Simulation summary

We ran DFT (PBEsol) on a single W adatom on Mo(100) (remark: probably depends on the cell's size) and found that its energy change on exchange with a surface atom is -0.233 eV. We ran scalar-relativistic r2SCAN on an isolated neutral S–Kr atom pair (collision: head-on, energy: CM frame, electronic state: lowest found) (remark: not checked against measurements) and found that its distance of closest approach r0 at E = 1 eV is 2.357 Å, its distance of closest approach r0 at E = 3 eV is 1.851 Å, its distance of closest approach r0 at E = 10 eV is 1.571 Å, its distance of closest approach r0 at E = 30 eV is 1.322 Å, its distance of closest approach r0 at E = 100 eV is 1.039 Å and its distance of closest approach r0 at E = 300 eV is 0.764 Å. When the gas-phase reaction Al(CH3CH(CH2)CH3)2(N(CH3)2) → AlH(CH3CH(CH2)CH3)(N(CH3)2) + CH3C(CH2)CH3 is calculated with ωB97M(2)//PBE0-D3(BJ) (remark: the same calculation in ωB97M-V missed its lab check), the enthalpy of reaction at 298 K is 103.4 kJ mol⁻¹. We ran HSE06 ΔSCF on r2SCAN+rVV10 geometries on a Cl atom (bonded to Si; Cl-Si 2.04 Å; one of 4 alike) of intact adsorbed Si2Cl6 on amorphous Si3N4 with 4.3 NH2 and 4.3 NH per nm² (coverage 0.86 per nm²) (remark: not checked against measurements; one small patch, and a learned potential made the glass; the surface is metastable, as it has a lower form) and found that its Cl 2p3/2 core-level shift (CLS) from the line of Cl bound to Si in gas-phase Si2Cl6 is -2.64 eV.